Sr₂IrNbO₆ (No. 12) by DFT-r2SCAN => net magnetization 0.00 μB/atom
Ga₂Si₂O₇ (No. 15), carriers: electrons by DFT-HSE06 => smallest HSE06 direct gap between the first and second conduction bands near the band edge (up to 5 eV) 2.01 eV
Gd₂Hg (No. 139) by r²SCAN+rVV10 => shear modulus 31 GPa, Young's modulus 79 GPa
PbCuO₂Cl (No. 63) by DFT-HSE06 => theoretical smallest valence-to-conduction band separation at the same k-point 1.94 eV
MnAlCl₆ (No. 5) by r²SCAN+rVV10 => interlayer sliding barrier 0.86 meV Å⁻², sliding energy barrier (higher value if there are two interlayer gaps) 0.86 meV Å⁻²
Rb₂CdSiSe₄ (No. 121) by DD-r²SCANH with spin-orbit coupling => theoretical VBM–CBM gap 4.04 eV
La₃ZrO(211) slab (No. 221) by r²SCAN+rVV10 => surface energy per unit area 1.28 J/m^2
RhZn (No. 221), fluorine at an interstitial site (Fᵢ) by DFT-r2SCAN => E_bind (single F interstitial) -0.84 eV, volume occupied by a single inserted F atom 15.2 Å³, net cell magnetic moment change ΔM for one added F atom 0.00 Bohr magnetons